Simulation summary

Compound	System	Method	Remark	Initial-state O 1s binding-energy shift (relative to its element's mean in the defect-free film) [eV]	Initial-state O 1s binding-energy shift (relative to the same atom without the defect) [eV]
amorphous InGaZnO4 (cooled at 3 K/ps)	O atom (bonded to 1 In, 1 Ga and 2 Zn; 2.91 Å from the defect) at an O vacancy holding one H (charge +1; as H on metal; the missing O was bonded to 1 In, 1 Ga and 2 Zn; nearest metals Zn at 1.8 Å, In at 2.2 Å, Zn at 2.3 Å, Zn at 3.0 Å and Ga at 3.1 Å)	r²SCAN	not checked against measurements; a learned potential made the glass; without the cell's charged background, about 0.2 eV higher per unit of positive charge; with the core hole its sign may differ	0.36	0.00